Simulation summary

r2SCAN predicts that Cs2FeGeTe4 (I-42m) (remark: doubtful) has a maximum zone-centre vibrational frequency of the computational cell of 232.5 cm-1.